Simulation summary

Q: What does RPBE-D3//r2SCAN+rVV10 give for SiMe3(OEt) adsorbed on α-cristobalite SiO2(101) with 4.9 single silanols per nm² (adsorbed without dissociation, 0.61/nm²) (remark: the same calculation in r2SCAN+rVV10 missed its lab check)?
A: The energy of adsorption, negative when adsorption is favorable is -0.83 eV.